[HSE06] InAl3P2Sb2 in R3m, +0.5% biaxial strain in the (0001) plane: cell volume per atom = 26.2 Å3/atom
[AM05] PtNiAl2 in I-4m2 (remark: doubtful: it includes the strain energy of another functional's geometry): E − E(Fm-3m) = 42.43 meV atom⁻¹